Computed values

Within GGA-PBEsol, Ir$_{2}$Cu$_{2}$Ag (space group C2/m) (remark: doubtful: it relaxed to a cell whose proportions differ from the given one's by over 8%) is found to have an elastic constant C33 of 337.6 GPa, an elastic constant C44 of 64.91 GPa, a Poisson's ratio (Hill average) of 0.309, a longitudinal speed of sound in a polycrystal of 4.781 km/s, a transverse speed of sound in a polycrystal of 2.513 km/s and an elastic Debye temperature of 350.3 K.

Sc$_{4}$InSnC$_{2}$ (space group P$\bar{6}$m2) was studied in GGA-PBEsol, where its elastic constant C33 equals 184.5 GPa, its elastic constant C44 equals 52.69 GPa, its Poisson's ratio (Hill average) equals 0.236, its longitudinal speed of sound in a polycrystal equals 5.901 km/s, its transverse speed of sound in a polycrystal equals 3.470 km/s and its elastic Debye temperature equals 437.7 K.

Within GGA-PBEsol, CaPdRuSi$_{2}$ (space group I$\bar{4}$m2) is found to have an elastic constant C33 of 205.6 GPa, an elastic constant C44 of 73.58 GPa, a Poisson's ratio (Hill average) of 0.250, a longitudinal speed of sound in a polycrystal of 6.215 km/s, a transverse speed of sound in a polycrystal of 3.586 km/s and an elastic Debye temperature of 464.7 K.

Within GGA-PBEsol, Pd$_{3}$WSe$_{5}$ (space group R3) is found to have an elastic constant C33 of 134.1 GPa, an elastic constant C44 of 10.11 GPa, a Poisson's ratio (Hill average) of 0.407, a longitudinal speed of sound in a polycrystal of 3.714 km/s, a transverse speed of sound in a polycrystal of 1.468 km/s and an elastic Debye temperature of 188.0 K.

Within GGA-PBEsol, Rb$_{2}$TaSCl$_{5}$ (space group I4mm) is found to have an elastic constant C33 of 18.15 GPa, an elastic constant C44 of 7.45 GPa, a Poisson's ratio (Hill average) of 0.276, a longitudinal speed of sound in a polycrystal of 2.441 km/s, a transverse speed of sound in a polycrystal of 1.357 km/s and an elastic Debye temperature of 148.5 K.

NiAuTe (space group P4/nmm) was studied in GGA-PBEsol, where its elastic constant C33 equals 190.9 GPa, its elastic constant C44 equals 16.02 GPa, its Drude plasma energy (mean over directions) equals 4.779 eV, its Drude plasma energy (in the basal plane) equals 4.786 eV, its Drude plasma energy (along c) equals 4.763 eV and its resistivity times mean free path, ρλ (mean over directions) equals 13.02 10⁻¹⁶ Ω m².

Within GGA-PBEsol, BaZnAl$_{3}$ (space group I$\bar{4}$m2) is found to have an elastic constant C33 of 91.67 GPa, an elastic constant C44 of 42.60 GPa, a Drude plasma energy (mean over directions) of 4.600 eV, a Drude plasma energy (in the basal plane) of 4.845 eV, a Drude plasma energy (along c) of 4.067 eV and a resistivity times mean free path, ρλ (mean over directions) of 17.47 10⁻¹⁶ Ω m².

Within GGA-PBEsol, VIrGa (space group P$\bar{6}$2m) is found to have an elastic constant C33 of 405.5 GPa, an elastic constant C44 of 83.65 GPa, a Poisson's ratio (Hill average) of 0.312, a longitudinal speed of sound in a polycrystal of 5.415 km/s, a transverse speed of sound in a polycrystal of 2.829 km/s and an elastic Debye temperature of 393.1 K.

Within GGA-PBEsol, CuScAl4O8 (space group R3m) is found to have an elastic constant C33 of 377.1 GPa, an elastic constant C44 of 63.39 GPa, a Poisson's ratio (Hill average) of 0.308, a longitudinal speed of sound in a polycrystal of 8.431 km/s, a transverse speed of sound in a polycrystal of 4.445 km/s and an elastic Debye temperature of 692.5 K.

Within HSE, Sc$_{2}$P (space group P4/nmm) is found to have an elastic constant C33 of 248.7 GPa, an elastic constant C44 of 72.54 GPa, a Poisson's ratio (Hill average) of 0.203, a longitudinal speed of sound in a polycrystal of 7.406 km/s, a transverse speed of sound in a polycrystal of 4.521 km/s and an elastic Debye temperature of 562.7 K.

Within HSE, Y$_{2}$IrAuC (space group P4/mmm) is found to have an elastic constant C33 of 480.9 GPa, an elastic constant C44 of 39.98 GPa, a Poisson's ratio (Hill average) of 0.289, a longitudinal speed of sound in a polycrystal of 4.636 km/s, a transverse speed of sound in a polycrystal of 2.526 km/s and an elastic Debye temperature of 313.3 K.

Within GGA-PBEsol, SrPdCd (space group P$\bar{6}$m2) is found to have an elastic constant C33 of 43.45 GPa, an elastic constant C44 of 21.68 GPa, a Drude plasma energy (mean over directions) of 5.018 eV, a Drude plasma energy (in the basal plane) of 5.476 eV, a Drude plasma energy (along c) of 3.944 eV and a resistivity times mean free path, ρλ (mean over directions) of 15.84 10⁻¹⁶ Ω m².

Within GGA-PBEsol, ordered Lu$_{2}$TiMg$_{0.5}$Zn$_{0.5}$N (space group I4/mmm) is found to have an elastic constant C33 of 211.4 GPa, an elastic constant C44 of 77.45 GPa, a Poisson's ratio (Hill average) of 0.226, a longitudinal speed of sound in a polycrystal of 4.892 km/s, a transverse speed of sound in a polycrystal of 2.910 km/s and an elastic Debye temperature of 368.4 K.

Within GGA-PBEsol, VNb4 (space group R-3m) is found to have an elastic constant C33 of 203.2 GPa, an elastic constant C44 of 46.21 GPa, a Drude plasma energy (mean over directions) of 7.307 eV, a Drude plasma energy (in the basal plane) of 7.176 eV, a Drude plasma energy (along c) of 7.564 eV and a resistivity times mean free path, ρλ (mean over directions) of 4.676 10⁻¹⁶ Ω m².

Within GGA-PBEsol, WSi$_{2}$C$_{3}$ (space group P3m1) is found to have an elastic constant C33 of 492.7 GPa, an elastic constant C44 of 97.96 GPa, a Poisson's ratio (Hill average) of 0.257, a longitudinal speed of sound in a polycrystal of 7.735 km/s, a transverse speed of sound in a polycrystal of 4.421 km/s and an elastic Debye temperature of 655.0 K.

ordered In$_{0.5}$Al$_{0.5}$P$_{0.5}$As$_{0.5}$ (space group P$\bar{4}$m2) was studied in GGA-PBEsol, where its elastic constant C33 equals 98.18 GPa, its elastic constant C44 equals 45.56 GPa, its Poisson's ratio (Hill average) equals 0.285, its Vickers hardness (empirical estimate) equals 5.281 GPa, its longitudinal speed of sound in a polycrystal equals 5.219 km/s and its transverse speed of sound in a polycrystal equals 2.861 km/s.

Within HSE, ScZrSi2As2 (space group P4mm) is found to have an elastic constant C33 of 178.0 GPa, an elastic constant C44 of 31.29 GPa, a Poisson's ratio (Hill average) of 0.287, a longitudinal speed of sound in a polycrystal of 5.859 km/s, a transverse speed of sound in a polycrystal of 3.202 km/s and an elastic Debye temperature of 405.0 K.

SrScPt2Zn (space group I-4m2) was studied in GGA-PBEsol, where its elastic constant C33 equals 156.6 GPa, its elastic constant C44 equals 30.49 GPa, its Drude plasma energy (mean over directions) equals 3.788 eV, its Drude plasma energy (in the basal plane) equals 3.489 eV, its Drude plasma energy (along c) equals 4.325 eV and its resistivity times mean free path, ρλ (mean over directions) equals 19.04 10⁻¹⁶ Ω m².

BaZrV$_{2}$O$_{8}$ (space group P$\bar{3}$m1) was studied in PBEsol+U, where its elastic constant C33 equals 99.76 GPa, its elastic constant C44 equals 24.00 GPa, its Poisson's ratio (Hill average) equals 0.329, its longitudinal speed of sound in a polycrystal equals 5.227 km/s, its transverse speed of sound in a polycrystal equals 2.639 km/s and its elastic Debye temperature equals 346.1 K.

Ba3Ti2O6 (space group I4/mmm) was studied in GGA-PBEsol, where its elastic constant C33 equals 144.3 GPa, its elastic constant C44 equals 44.47 GPa, its Poisson's ratio (Hill average) equals 0.279, its longitudinal speed of sound in a polycrystal equals 5.566 km/s, its transverse speed of sound in a polycrystal equals 3.082 km/s and its elastic Debye temperature equals 411.9 K.

Within GGA-PBEsol, BaCu$_{2}$P$_{2}$ (space group I4/mmm) is found to have an elastic constant C33 of 80.55 GPa, an elastic constant C44 of 53.62 GPa, a Drude plasma energy (mean over directions) of 4.580 eV, a Drude plasma energy (in the basal plane) of 4.896 eV, a Drude plasma energy (along c) of 3.869 eV and a resistivity times mean free path, ρλ (mean over directions) of 13.23 10⁻¹⁶ Ω m².

Within GGA-PBEsol, Ba$_{3}$AlO$_{5}$ (space group I4/mcm) is found to have an elastic constant C33 of 142.0 GPa, an elastic constant C44 of 49.74 GPa, a Poisson's ratio (Hill average) of 0.291, a longitudinal speed of sound in a polycrystal of 4.697 km/s, a transverse speed of sound in a polycrystal of 2.550 km/s and an elastic Debye temperature of 333.4 K.

Within GGA-PBEsol, ordered Ta$_{0.5}$Nb$_{0.5}$MoC (space group P3m1) is found to have an elastic constant C33 of 490.5 GPa, an elastic constant C44 of 131.5 GPa, a Drude plasma energy (mean over directions) of 5.215 eV, a Drude plasma energy (in the basal plane) of 5.043 eV, a Drude plasma energy (along c) of 5.544 eV and a resistivity times mean free path, ρλ (mean over directions) of 11.41 10⁻¹⁶ Ω m².

BaCaOSe (space group P6$_{3}$mc) was studied in GGA-PBEsol, where its elastic constant C33 equals 63.39 GPa, its elastic constant C44 equals 24.01 GPa, its Poisson's ratio (Hill average) equals 0.332, its longitudinal speed of sound in a polycrystal equals 4.121 km/s, its transverse speed of sound in a polycrystal equals 2.067 km/s and its elastic Debye temperature equals 230.9 K.